## Fr2SnTeS2 (space group No. 12)
r2SCAN+rVV10 results
nearest neighbours (Sn–S): 2.34 Å
nearest neighbours (Sn–Te): 2.68 Å
nearest neighbours (Fr–S): 3.46 Å

## TlSnGe2Br8 (space group No. 2)
r2SCAN+rVV10 results
nearest neighbours (Ge–Br): 2.47 Å
nearest neighbours (Sn–Br): 2.77 Å
nearest neighbours (Tl–Br): 3.23 Å

## Zn5Ga (space group No. 123)
r2SCAN results
nearest neighbours (Zn–Zn): 2.70 Å
nearest neighbours (Ga–Ga): 2.76 Å

## C10H8Br2CdCl2N2 (space group No. 14)
r2SCAN+rVV10 results
nearest neighbours (H–C): 1.08 Å
nearest neighbours (N–C): 1.34 Å
nearest neighbours (C–C): 1.39 Å
nearest neighbours (C–Cl): 1.73 Å
nearest neighbours (N–Cd): 2.40 Å
nearest neighbours (H–Br): 2.69 Å

## La4PtSn8 (space group No. 25)
r2SCAN results
nearest neighbours (Pt–Sn): 2.62 Å
nearest neighbours (Sn–Sn): 2.90 Å
nearest neighbours (La–Sn): 3.32 Å

## K3ScTa2O8 (space group No. 164)
r2SCAN results
nearest neighbours (Ta–O): 1.80 Å
nearest neighbours (Sc–O): 2.12 Å
nearest neighbours (K–O): 2.48 Å

## Cs2AcBiS4 (space group No. 10)
r2SCAN+rVV10 results
nearest neighbours (Bi–S): 2.87 Å
nearest neighbours (Ac–S): 2.98 Å
nearest neighbours (Cs–S): 3.46 Å

## Ca3ZrTa3N8 (space group No. 166)
r2SCAN results
nearest neighbours (Ta–N): 2.12 Å
nearest neighbours (Zr–N): 2.18 Å
nearest neighbours (Ca–N): 2.43 Å

## Hf2MoPd (space group Fm-3m)
r2SCAN results
nearest neighbours (Hf–Mo): 2.85 Å
nearest neighbours (Hf–Pd): 2.85 Å

## CeNi2Al3 (space group No. 191)
r2SCAN results
nearest neighbours (Ni–Al): 2.52 Å
nearest neighbours (Ce–Ni): 3.04 Å

## La2Al7 (space group No. 164)
r2SCAN results
nearest neighbours (Al–Al): 2.70 Å
nearest neighbours (La–Al): 3.25 Å

## Ti2NiPdAu2Al2 (space group P-4m2)
r2SCAN results
nearest neighbours (Ti–Au): 2.66 Å
nearest neighbours (Ti–Ni): 2.66 Å
nearest neighbours (Au–Al): 2.68 Å
nearest neighbours (Ni–Al): 2.68 Å
nearest neighbours (Pd–Al): 2.72 Å

## Bi4CoFe3O12 (space group No. 1)
r2SCAN+U results
nearest neighbours (Co–O): 1.86 Å
nearest neighbours (Fe–O): 1.94 Å
nearest neighbours (Bi–O): 2.26 Å

## CaIr2Zn4 (space group No. 139)
r2SCAN results
nearest neighbours (Zn–Zn): 2.47 Å
nearest neighbours (Ir–Zn): 2.67 Å
nearest neighbours (Ca–Zn): 2.73 Å

## Ca3Pt3In (space group Cmcm)
r2SCAN results
nearest neighbours (Pt–Pt): 2.64 Å
nearest neighbours (Pt–In): 2.70 Å
nearest neighbours (Ca–Pt): 3.02 Å

## Ni5SbTe2 (space group No. 139)
r2SCAN+rVV10 results
nearest neighbours (Ni–Te): 2.48 Å
nearest neighbours (Ni–Ni): 2.57 Å
nearest neighbours (Ni–Sb): 2.57 Å